Calculated properties

According to SevenNet-l3i5 (machine-learned potential), Cd$_2$Zn$_3$S$_3$Te$_2$ (#160) has a ΔE$_f$ of -0.55 eV per atom.
According to PBEsol, Pt$_3$NiSi$_4$ (#36) has a ΔE$_f$ of -0.70 eV per atom.
At the PBEsol level, Ni$_3$Te$_2$ (#11) (remark: doubtful) shows a ΔE$_f$ of -0.21 eV per atom.
At the PBEsol level, YRh$_5$ (#191) shows a ΔE$_f$ of -0.26 eV per atom.
According to PBE, WMo$_2$ (#69) (remark: doubtful: it includes the strain energy of another functional's geometry) has a ΔE$_f$ of 0.01 eV per atom.
At the PET-OMAD-S (machine-learned potential) level, Zn$_6$Te$_4$SSe (#115) shows a ΔE$_f$ of -0.49 eV per atom.
According to PW91, Ge3Sn4Si (Cm) (remark: doubtful: it includes the strain energy of another functional's geometry) has a ΔE$_f$ of 0.16 eV per atom.
At the PBEsol level, Ti$_2$HfCN$_2$ (#156) shows a ΔE$_f$ of -1.61 eV per atom.